O-terminated TiN(111) (1 ML of O on the sites of the next N layer, with H on one third of the O atoms), F atom (in C4HF5, which has no bond to the surface; bonded to C; F-C 1.34 Å) of reacted hexafluorobutadiene (split into C4HF5 (with H from the slab, with no bond to the surface) and HF (with H from the slab, with no bond to the surface)), coverage 1.08 per nm² | RPBE ΔSCF on r2SCAN+rVV10 geometries (remark: not checked against measurements; an idealized termination; other products may be lower; a charge-transfer final state, so the main line may lie higher) | F 1s binding energy plus the adsorbate-free surface's work function, minus the 1s binding energy of F bonded to C in gaseous C4F6 at 1.35 Å from its heavy neighbor: -2.91 eV
dehydrated amorphous SiO2 surface exposing strained silicon atoms and bearing 1.4 free OH groups per square nanometer, F atom (in FXe; bonded to Xe; accepting an H bond from O) of reacted XeF2 (split into FXe (on O) and F (on Si)), coverage 0.69 per nm² | HSE06 ΔSCF on r2SCAN+rVV10 geometries (remark: not checked against measurements; one small patch, and a learned potential made the glass; the surface is metastable, as it has a lower form; other products may be lower) | chemical shift ΔE_b of the fluorine 1s binding energy relative to fluorine bonded to xenon in XeF2 vapour: -1.11 eV